Calculated properties

crystal  space group  case  method  remark  result
NiSi2  Fm-3m  -  DFT-r2SCAN  not checked against measurements  bulk Sharvin conductance per unit area in the [1-21] direction at 300 K 0.572 ×10¹⁵ S/m²
tetragonal NbAs  I4_1md  -  PBEsol on rescaled r²SCAN geometries  not checked against measurements  bulk Sharvin conductance per unit area in the [1-10] direction at 300 K 0.0615 ×10¹⁵ S/m²
MoP  P-6m2  -  DFT-r2SCAN  not checked against measurements  bulk Sharvin conductance per unit area in the [0001] direction at 300 K 0.734 ×10¹⁵ S/m²
cubic Ag  Fm-3m  -  DFT-r2SCAN  not checked against measurements  bulk Sharvin conductance per unit area in the [110] direction at 300 K 0.907 ×10¹⁵ S/m²
cubic Ir  Fm-3m  -  PBEsol + non-self-consistent spin-orbit coupling on rescaled r²SCAN geometries  not checked against measurements  bulk Sharvin conductance per unit area in the [100] direction at 300 K 1.95 ×10¹⁵ S/m²
cubic Nb  Im-3m  -  RPBE on rescaled r²SCAN geometries  not checked against measurements  bulk Sharvin conductance per unit area in the [111] direction at 300 K 1.84 ×10¹⁵ S/m²
cubic ZrN  Fm-3m  -  PBEsol + non-self-consistent spin-orbit coupling on rescaled r²SCAN geometries  not checked against measurements  bulk Sharvin conductance per unit area in the [1-10] direction at 300 K 1.14 ×10¹⁵ S/m²
hexagonal Pd2Si  P-62m  -  PBEsol on rescaled r²SCAN geometries  not checked against measurements  bulk Sharvin conductance per unit area in the [2-1-10] direction at 300 K 0.353 ×10¹⁵ S/m²
hexagonal VSi2  P6_222  -  PBEsol on rescaled r²SCAN geometries  not checked against measurements  bulk Sharvin conductance per unit area in the [1-210] direction at 300 K 0.430 ×10¹⁵ S/m²
TiAl  P4/mmm  indices of the four-atom cell  PBEsol on rescaled r²SCAN geometries  not checked against measurements  bulk Sharvin conductance per unit area in the [1-10] direction at 300 K 0.887 ×10¹⁵ S/m²
hexagonal TaN  P-6m2  -  DFT-r2SCAN  not checked against measurements  bulk Sharvin conductance per unit area in the [11-20] direction at 300 K 0.0358 ×10¹⁵ S/m²
cubic ScAl3  Pm-3m  -  PBEsol on rescaled r²SCAN geometries  not checked against measurements  bulk Sharvin conductance per unit area in the [011] direction at 300 K 0.576 ×10¹⁵ S/m²